formula  system  theory  remark  result
amorphous In-Zn oxide (In:Zn = 2:1)  In atom (with a share of the trapped electrons; neighbours O at 2.13, 2.15, 2.25 and 2.25 Å; nearest metal In at 2.81 Å; 1.94 Å from the defect) at an O vacancy holding one H (charge -1; as H on metal; the missing O was bonded to 3 In and 1 Zn; nearest metals In at 1.9 Å, In at 2.1 Å, In at 2.6 Å, Zn at 2.7 Å and In at 2.9 Å)  LAK ΔSCF on r2SCAN geometries  not checked against measurements; a learned potential made the glass; it may ionize in a larger cell; metals trap two of the electrons, and in HSE06 such forms are almost never as stable as charge +1; without the cell's charged background, about 0.2 eV higher per unit of positive charge  In 3d binding energy relative to the average for indium in the defect-free film -0.23 eV
amorphous indium gallium zinc oxide with an atomic ratio of In:Ga:Zn = 4:1:1  In atom (neighbours O at 2.17, 2.21, 2.24, 2.25 and 2.26 Å; H at 1.85 Å; nearest metal Ga at 3.20 Å; 1.85 Å from the defect) at an O vacancy with one H 3.7 Å away (charge -1; as H on metal; the missing O was bonded to 4 In; the metals nearest to the vacant site are Ga at 1.7 Å, In at 1.7 Å, In at 1.8 Å, In at 3.2 Å and Zn at 3.6 Å)  HSE06 ΔSCF on r2SCAN geometries  not checked against measurements; a learned potential made the glass; it may ionize in a larger cell; metals trap two of the electrons, and in HSE06 such forms are almost never as stable as charge +1; without the cell's charged background, about 0.2 eV higher per unit of positive charge  In 3d binding energy relative to the average for indium in the defect-free film -0.09 eV
indium gallium oxide (amorphous, 1 In per 2 Ga)  metal with a share of the trapped electrons at interstitial H (charge -1; with two electrons trapped on metals)  LAK ΔSCF on r2SCAN geometries  not checked against measurements; a learned potential made the glass; without the cell's charged background, about 0.2 eV higher per unit of positive charge; some sites may ionize in a larger cell; some sites aren't minima in HSE06; most sites include a lasting rearrangement of the glass; most sites are probably less stable than at charge +1  mean shift in In 3d core-electron binding energy (ΔCEBE) across 40 sites where the atom is indium, measured from that element's average in the defect-free film -0.42 eV; lowest In 3d binding energy shift among 40 In sites with respect to the In average in the defect-free film -0.99 eV; highest In 3d core-level shift among 40 In sites, relative to the mean In 3d binding energy of the defect-free film 0.32 eV; In 3d XPS binding-energy shift from the element's average in the defect-free film (mean over the 6 sites 3-fold coordinated by O) -0.29 eV; In 3d XPS binding-energy shift from the element's average in the defect-free film (mean over the 22 sites 4-fold coordinated by O) -0.44 eV; In 3d XPS binding-energy shift from the element's average in the defect-free film (mean over the 10 sites 5-fold coordinated by O) -0.47 eV
amorphous indium gallium zinc oxide with an atomic ratio of In:Ga:Zn = 1:3:2  In atom (with a share of the trapped electrons; neighbours O at 2.07, 2.13 and 2.18 Å; nearest metal Zn at 2.80 Å; 1.58 Å from the defect) at an O vacancy (charge 0; the missing O was bonded to 1 In, 2 Ga and 1 Zn; nearest metals In at 1.6 Å, Ga at 2.0 Å, Zn at 2.1 Å, Ga at 2.2 Å and Zn at 3.6 Å)  LAK ΔSCF on r2SCAN geometries  not checked against measurements; a learned potential made the glass  In 3d binding energy relative to the average for indium in the defect-free film -0.59 eV
amorphous In-Ga-Zn oxide (In:Ga:Zn = 3:1:1)  In atom (neighbours O at 2.16, 2.22, 2.29, 2.30 and 2.36 Å; H at 1.80 Å; nearest metal In at 3.29 Å; 1.8 Å from the defect) at interstitial H (charge -1; as H on metal; nearest metals In at 1.8 Å, In at 2.2 Å, In at 2.8 Å, Ga at 3.6 Å and In at 3.6 Å)  r2SCAN ΔSCF  not checked against measurements; a learned potential made the glass; the structure isn't a minimum in HSE06; usually not the lowest form at this charge; includes a lasting rearrangement of the glass; without the cell's charged background, about 0.2 eV higher per unit of positive charge  In 3d binding energy relative to the average for indium in the defect-free film 0.04 eV
indium gallium oxide (amorphous, 3 In per 1 Ga)  In atom (neighbours O at 2.11, 2.14, 2.15, 2.20, 2.24 and 2.30 Å; nearest metal Ga at 2.96 Å; 3.69 Å from the defect) at interstitial H (charge +1; as a hydroxyl; nearest metals In at 2.7 Å, In at 2.7 Å, In at 2.8 Å, In at 2.9 Å and In at 3.0 Å)  r2SCAN ΔSCF  not checked against measurements; a learned potential made the glass; includes a lasting rearrangement of the glass; without the cell's charged background, about 0.2 eV higher per unit of positive charge  In 3d binding energy relative to the average for indium in the defect-free film -0.20 eV